First-principles data

formula, symmetry, case, method, remark, result
CHCCHC on the (111) surface of copper, -, -, optB88-vdW//rev-vdW-DF2, the same calculation in rev-vdW-DF2 missed its lab check, ΔEf [CH4(g)/H2(g) reference] 7.56 eV
bare Cu(111) versus amorphous HfO2 with 6.7 OH per nm², -, "initial uptake of HfI4 after the inhibitor trimethoxy(propyl)silane (100 Pa; a layer with a one-molecule gap in each cell wherever it stays), precursor at 10 Pa", transition-state theory on optB88-vdW//r2SCAN+rVV10 (no better than guessing on published processes), "r2SCAN+rVV10 missed its lab check on sticking probabilities; first steps on ideal surfaces, not a film's selectivity; one patch of a glass that a learned potential made; this approach missed its lab check on selectivity", log10 of the uptake rate ratio of Cu(111) to HfO2 at 150 °C 0.3
reaction Al(CH3)3Cl* + TiCpCl2* → Ti(CH3)CpCl2* + Al(CH3)2Cl* on Al-terminated Al3Ti(110), -, -, r2SCAN+rVV10//rev-vdW-DF2, this method puts whole depositions too far uphill; may include the slab's own magnetism; an adsorbate has partly split, reaction energy with each species adsorbed separately 0.59 eV
CH* on Co/Si-terminated CoSi2(110), -, in-plane cell area 1.21 nm², r2SCAN+rVV10//rev-vdW-DF2, not checked against measurements; the surface itself rearranges; lies above a mixture of thinner and denser layers in rev-vdW-DF2, "ΔEf per adsorbate at 7.4 nm^-2 vs. CH4(g) and H2(g), mean 1.35 eV"
HF-induced splitting of the Si–N bond in a water-solvated silicon nitride cluster (Si(NH2)F2-N(SiH3)2), -, "3 extra explicit H2O, [etchant] = 1 M, associative pathway", ωB97M-V/SMD//B3LYP-D4, this method missed its lab check; the change with temperature is unreliable; ωB97M-V's Si-N barriers are far below those from measured etch rates, "effective activation Gibbs energy at 80 °C (maximum rise above the lowest preceding minimum, reactants included) 48.6 kJ mol⁻¹; log10 of the pseudo-first-order Eyring rate constant per bond in s⁻¹ at 80 °C and 1 mol/L etchant 5.7"
the gas-phase ion-pair formation e⁻ + GeH(OH)3 → GeH(OH)2⁺ + OH⁻ + e⁻, -, -, CCSD(T)//ωB97X-D3(BJ), not checked against measurements, thermochemical threshold Eth(0 K) 10.25 eV
Sb_i in a-SiN:H ([H] = 20 at.%), -, "most stable site in each amorphous cell, cell-averaged", DD-PBE0 on r2SCAN geometries, not checked against measurements; the glass is a bond-switching model; the guest binds to a flaw of the glass in some cells, transition level ε(3+/2+) measured from the VBM 1.53 eV; transition level ε(2+/1+) measured from the VBM 1.90 eV; transition level ε(1+/0) measured from the VBM 2.65 eV; transition level ε(0/1−) measured from the VBM 3.18 eV
α-cristobalite SiO2(101) surface with 4.9 single silanol groups per nm², -, "C atom (in C7H12NZr; bonded to 3 H and N; one of 2 alike) of the adsorbed product of the step O-Zr(C5H5)(NMe2)2* → O-ZrH(C5H5)(NMe2)* + MeN=CH2 (earlier: ZrCp(NMe2)3 binds at O-H and loses NMe2 as HNMe2), coverage = 0.61/nm2", HSE06 ΔSCF on r2SCAN+rVV10 geometries, not checked against measurements; the product may have lower forms, C 1s binding energy shift with respect to C bound to 3 H and one N in gas-phase CpZr(NMe2)3 0.05 eV
"amorphous multicomponent oxide with In, Ga and Zn cations in a mole ratio of 2:1:1", -, "O atom (neighbours Zn at 1.91 Å (which has 4 O), In at 2.09 Å (5 O), In at 2.16 Å (6 O), Ga at 2.31 Å (4 O); 2.34 Å from the defect) at an O vacancy (charge 0; the missing O was bonded to 1 In, 1 Ga and 2 Zn; nearest metals In at 1.5 Å, Ga at 1.8 Å, Zn at 1.8 Å, Zn at 2.8 Å and Ga at 3.7 Å)", LAK on r2SCAN geometries, such values missed their lab check; a learned potential made the glass, oxygen-17 quadrupolar coupling C_Q 2.00 MHz; η (EFG) 0.85
corundum (alumina), -, "H_i-O_i complex, q = +1, point group C1", PBEsol at r2SCAN's lattice, -, "length of the shortest H–O bond at the defect center in a supercell of 80 lattice sites with single-k-point sampling 1.096 angstrom; hydrogen–oxygen contact distance to the closest acceptor in front of the defect's H (supercell of 80 sites, single-k-point sampling) 1.29 angstrom; d(O–H) (2nd shortest bond at the defect, 80-site cell, 1 k-point) 1.290 angstrom"
β-Si3N4(0001) with 6.0 NH2 and 6.0 NH per nm², -, "band of the antisymmetric N-H stretch of weakly hydrogen-bonded NH2 bonded to Si (3 modes per cell) at the reacting site before the step N-H* + Hf(OMe)4 → N-Hf(OMe)3* + MeOH, 1.5 nm² cell", rev-vdW-DF2, such values missed their lab check in r2SCAN+rVV10, intensity-weighted ⟨ν̃_harm⟩ 3491 1/cm
zincblende Ge0.5Si0.5, -, "W_Ge defect, ordered host lattice, charge-neutral defect with 2 unpaired electron spins, N_defect = 1 x 10^20 cm^-3", PBEsol (partly with r2SCAN force constants) + T-matrix and Boltzmann transport, "the same calculation in r2SCAN missed its lab check; leaves out scattering by the defect's spin or reorientation; from a small supercell, whose images affect the defect strongly; the real, disordered material conducts heat much less well", "average phonon-defect relaxation rate 1/τ at 0.5 THz, mass mismatch only 0.030 ns⁻¹; average phonon-defect relaxation rate 1/τ at 1 THz, mass mismatch only 0.67 ns⁻¹; average phonon-defect relaxation rate 1/τ at 1.5 THz, mass mismatch only 7.6 ns⁻¹; average phonon-defect relaxation rate 1/τ at 2 THz, mass mismatch only 110 ns⁻¹; average phonon-defect relaxation rate 1/τ at 3 THz, mass mismatch only 32 ns⁻¹; average phonon-defect relaxation rate 1/τ at 4 THz, mass mismatch only 31 ns⁻¹"
Ti-site Mg dopant–oxygen vacancy complex at the 180° (100) domain wall in tetragonal PbTiO3, -, "a and b fixed to the SrTiO3 lattice, charge state 0, defect pair at (0.5, 0.5, 0.5) and (0.5, 0.5, 0) in the nonpolar parent cell, wall area 65 Å² per pair, wall kept planar during motion", HSE06 on r2SCAN+rVV10 geometries, not checked against measurements; the defect partly reverses its neighbours; may not be converged with the cell's length, "activation energy of the single wall step that crosses the defect, taken in the easier direction 0.242 eV; migration barrier for the domain-wall step through the defect, harder direction 0.245 eV; overall barrier to wall passage through the defect, lower-barrier direction 0.541 eV; Ea for domain-wall motion past the defect (overall, hard direction) 0.752 eV"
diffusion of the Si self-interstitial along the coincidence interface of Si-terminated CoSi2(111) with N-terminated wurtzite AlN(000-1), -, "9:13 coincidence cell, rotation angle 13.9°, AlN strained by 0.7% and 0.7%", RPBE, "the same calculation in r2SCAN missed its lab check; an idealized interface; the defect's lowest form includes an antisite, and might come apart", defect formation energy at the boundary minus that of the same defect in bulk CoSi2 -1.89 eV
single gas-phase pair of neutral Rb and Hg atoms, -, "lowest state found, E(AB) − E(A) − E(B)", scalar-relativistic CCSD(T), not checked against measurements, interaction energy ΔE_int at 1.1 Å 168.6 eV; interaction energy ΔE_int at 1.2 Å 111.4 eV; interaction energy ΔE_int at 1.3 Å 75.16 eV; interaction energy ΔE_int at 1.4 Å 51.57 eV; interaction energy ΔE_int at 1.5 Å 35.93 eV; interaction energy ΔE_int at 1.6 Å 25.43 eV
interstitial C near the interface of SiO2 on the polar faces of 4H-SiC, -, "6.8 Å into the 4H-SiC from interface 1, the Si face, (0001), of 4H-SiC against SiO2, bonded to 1 C + 2 Si at charge +2, bonded to 1 C + 3 Si at charge -2", TASK, one site in one model; shallow levels aren't counted; a lower state of another sort isn't counted, stable charge state at the VBM of 4H-SiC 2 e; thermodynamically stable charge state with the Fermi level at the 4H-SiC CBM -2 e
"dangling bond on a silicon atom with two nitrogen and one oxygen nearest neighbors, in the vicinity of the Si4O5N2/Si(001) interface", -, "4.1 Å into the amorphous Si4O5N2 from interface 1, total charge 0, reaction: Si-H → bare Si + H on a nearby anion", RPBE + transition-state theory with a kT/h prefactor, "one path at one site in one model; an end point may not be fully relaxed; more than one step, with one saddle converged; not checked against measurements", decadic logarithm of the ZPVE-corrected rate constant of the reverse reaction in s⁻¹ at 125 °C -0.4; decadic logarithm of the ZPVE-corrected rate constant of the reverse reaction in s⁻¹ at 400 °C 5.3
gas-phase abstraction Mo((CH3)3CN)2(N(CH3)2)2 + H → Mo(CH3C(CH2)(CH3)N)((CH3)3CN)(N(CH3)2)2 + H2, -, -, PBE0-D3(BJ)//ωB97X-D3(BJ), the same calculation in ωB97M-V missed its lab check on activation energies, "enthalpy of activation at 298 K (doublet pathway, from separated reactants) 26.6 kJ mol⁻¹"
CH3NCCH2* dissociation to CH3NCCH* + H* at the (10-11) surface of ruthenium, -, -, harmonic transition-state theory on optB88-vdW//rev-vdW-DF2, the same calculation in rev-vdW-DF2 missed its lab check on barriers, "log10 k_fwd (s⁻¹) at 200 °C 8.6; log10 k_fwd (s⁻¹) at 300 °C 9.4; log10 k_fwd (s⁻¹) at 400 °C 10.0; log10 kb (s⁻¹ per site, unit coverages) at 300 °C 6.5; reactive sticking coefficient at 300 °C (log10) 0.0"
low-density amorphous structure of InGaZnO4 at 4.75 grams per cubic centimetre, -, "Zn atom (bonded to 3 O and 1 H; to 4 O without the defect; 1.63 Å from the defect) at an O vacancy holding one H (charge -1; as H on metal; the missing O was bonded to 1 In, 1 Ga and 1 Zn; nearest metals Zn at 1.6 Å, Ga at 2.0 Å, In at 2.5 Å, Ga at 3.2 Å and Zn at 3.7 Å)", DFT (r2SCAN), "not checked against measurements; a learned potential made the glass; metals trap two of the electrons, and in HSE06 such forms are almost never as stable as charge +1; without the cell's charged background, about 0.2 eV higher per unit of positive charge; with the core hole its sign may differ", initial-state ΔBE(Zn 1s) vs. the Zn mean in the defect-free film 0.67 eV; change in the atom's initial-state Zn 1s binding energy on introducing the defect 0.25 eV
amorphous InGaO_x (In/Ga = 2/1), -, "In atom (bonded to 6 O at 2.05 to 2.45 Å), quenched sample no. 2, free of defects", LAK on r2SCAN geometries, "such values missed their lab check, which had only other elements; a learned potential made the glass", ¹¹⁵In NMR quadrupolar coupling parameter C_Q 325 MHz
Si2ON2, Cmc21, Pt on Si's site, r2SCAN with HSE06 band edges, "spin-orbit coupling matters here, and is left out; less sure for a partly filled d or f shell; the host's gap may be too narrow", transition level ε(1+/0) measured from the VBM 1.41 eV; transition level ε(1+/0) measured down from the CBM 5.21 eV; transition level ε(0/1−) measured from the VBM 2.59 eV; transition level ε(0/1−) measured down from the CBM 4.03 eV; transition level ε(1−/2−) measured from the VBM 4.08 eV; transition level ε(1−/2−) measured down from the CBM 2.53 eV
N(CH3)2 on the (111) surface of rhodium, -, -, rev-vdW-DF2, -, adsorbate net charge from Bader charge analysis -0.16 e; work function shift on adsorption at 1 adsorbate per 1.01 nm² -0.87 eV; highest harmonic vibrational frequency of the adsorbate 2964 1/cm
CHOH adsorbed on Si-terminated PtSi(011) (axes b < a < c), -, -, rev-vdW-DF2, -, "shortest interfacial C–Si bond, adsorbate C to surface Si 1.83 angstrom; intramolecular C–H bond length of the adsorbed species 1.10 angstrom; intramolecular C–O bond length of the adsorbed species 1.33 angstrom; intramolecular O–H bond length of the adsorbed species 0.99 angstrom"